| crystal | system | theory | remark | final kinetic energy of the scattered He atom [eV] | He energy retention on reflection [%] | angle of emergence of the backscattered He from the normal [deg] | angle between the incoming and outgoing velocity vectors of the reflected helium [deg] |
|---|---|---|---|---|---|---|---|
| clean W(100) | one impact of a neutral 15 eV He atom, incident along the normal, on a line that passes 1.21 Å from W at the top and 1.58 Å from W at the top, slab at 0 K | r2SCAN molecular dynamics | not checked against measurements; one trajectory, not a mean | 10.58 | 70.6 | 10 | 170 |